DFT results

crystalline germanium (Fd-3m) with 6.8×10²⁰ cm⁻³ of phosphorus impurities occupying 1.56% of the lattice sites, periodic charge-neutral doping, pristine r2SCAN lattice constants, SOC not included, using the L-valley conduction band edge by HSE06 on r²SCAN geometries (remark: this method missed its lab check; the sampled k-points may miss some valleys) => shift of the absorption edge to higher energy in the dopant-free host with the same number of extra electrons in jellium 0.438 eV, optical effective mass for the same electron doping modelled by a uniform neutralising background instead of dopants 0.166 m_e, bare free-carrier plasmon energy of the impurity-free host with the same number of added electrons in jellium 2.38 eV